First-principles data

In experiments on O2W (P21/c), the formation enthalpy is -134 kcal/mol. When rutile O<sub>2</sub>W in P4<sub>2</sub>/mnm is calculated with rMS-RPBEl, the enthalpy of formation is -1.56 eV/atom. We ran r2SCAN+D3(BJ) on monoclinic Br<sub>2</sub>NbS in C2 and found that its mean atomic volume is 26.2 Å³ per atom.